Computed values

Within RPBE, a sheet of In2Ga4Se3S3 is found to have an alloy formation energy referenced to the corresponding In2SeS and Ga2SeS sheets of 11.82 meV/atom.